{"compound": "C10H5F5Fe", "space_group": "No. 11", "method": "r²SCAN+D3(BJ)", "calculated electronic band gap [eV]": 3.2}